| crystal | space group | system | functional | result |
|---|---|---|---|---|
| trigonal TaMoS2Se2 | P3m1 | Nb substitutional on Mo, sublattice concentration 1/4 | r²SCAN+rVV10 | N(E) within ~0.4 eV of EF 0.452 states/eV per atom |
| Bi3SbTe6 | Pm | - | r²SCAN+D3(BJ) | hole eff. mass (directional harmonic avg.) 0.155 m_0 |